Simulation summary

Calculations on tetragonal HfZr2Ni4Bi4 (space group I-42m) with r2SCAN yield an electrons per atom (filled shells, Hf 5d) of 3.1, a band centre from the valence band top (filled shells, Hf 5d) of -2.21 eV, an electrons per atom (filled shells, Zr 4d) of 3.2, a band centre from the valence band top (filled shells, Zr 4d) of -2.22 eV, an electrons per atom (filled shells, Ni 3d) of 8.9 and a band centre from the valence band top (filled shells, Ni 3d) of -1.89 eV.